First-principles data

Formula	Space group	Case	Theory	Remark	Result
hexagonal close-packed titanium	-	-	r2SCAN meta-GGA	doubtful: the average over energy may be far from the value at the Fermi level itself, and can even change the other way	density of states within about 0.2 eV of the Fermi level 0.938 states/eV per atom
Fe$_{7}$Pt$_{3}$PdNi$_{3}$	No. 99	-	DFT (PBEsol)	-	formation energy -0.1 eV/atom
CdHg$_{5}$SSe$_{5}$	No. 156	-	SOGGA11	doubtful: the gap is so narrow that the bands may be inverted	electron effective mass 0.04 m_e
Ti3Sn	Pm-3m	on the lattice of Sc3Sn	DFT (PBEsol)	-	magnetic moment 0.0 μB/atom
C20H10N4O2	P-1	at 4 GPa	r2SCAN+D3(BJ)	-	electron effective mass 1.28 m_e
Ba$_{4}$Mg$_{3}$Zn	No. 123	+1.2% biaxial strain in the (001) plane	r2SCAN meta-GGA	-	lattice constant a 4.301 Å; lattice constant c 17.33 Å; density 3.562 g/cm³; mean distance to the nearest neighbour 3.704 Å; shortest distance from Zn to its first shell of neighbours 3.603 Å; longest distance from Zn to its first shell of neighbours 3.603 Å
VMnFeGa	F-43m	+3.6% uniaxial strain along [111]	rVV10	-	orbital moment of the most magnetic element 0.032 μB; energy relative to the unstrained cell 14.38 meV/atom; uniaxial stress, positive in tension 10.08 GPa
Zr$_{2}$CdN	No. 63	on the lattice of Zr2ZnN	MACE-MPA-0 (machine-learned potential)	-	bulk modulus 218 GPa
Mg$_{2}$Ir$_{2}$Ga$_{3}$	No. 12	+1.2% biaxial strain in the (001) plane	DFT-LDA	-	density of states within about 0.2 eV of the Fermi level 0.383 states/eV per atom
RuMn$_{3}$Ag$_{2}$	No. 6	-	PET-OMat-S (machine-learned potential)	doubtful; without LO-TO splitting	highest zone-center phonon 214 cm-1
LaYRh$_{2}$In$_{4}$	No. 12	at 4.5 GPa	DFT (PBEsol)	-	volume 21 Å³/atom
Hf2Nb2B3	C2/m	-	PET-MAD-S 1.6 (machine-learned potential)	-	volume 15 Å³/atom
MgZnSn$_{2}$O$_{6}$	No. 146	-	MACE-MPA-0 (machine-learned potential)	without LO-TO splitting	highest zone-center phonon 666 cm-1
C7H4BrNS	No. 4	P = 1.5 GPa	HSE06+D3	-	lattice constant a 3.807 Å; lattice constant b 9.415 Å; lattice constant c 9.178 Å; density 2.174 g/cm³; mean distance to the nearest neighbour 1.254 Å; shortest distance from Br to its first shell of neighbours 1.887 Å
Sc$_{4}$AgNi$_{2}$Zn	No. 166	-	DFT-LDA	-	density of states within about 0.2 eV of the Fermi level 0.777 states/eV per atom
Ta3ReS6Se2	Imm2	under biaxial strain of -3% in the (010) plane	r2SCAN+D3(BJ)	-	longest distance from Ta to its first shell of neighbours 2.558 Å; strain normal to the (010) plane 1.594 %